formula  space group  case  theory  strain energy per atom [meV per atom]  mean in-plane stress (negative in compression) [GPa]
InNbO₄  Pnc2, no. 30  (001) biaxial strain, ε_∥ = +2.4%, ε_⊥ = 0  r²SCAN  17.45  9.087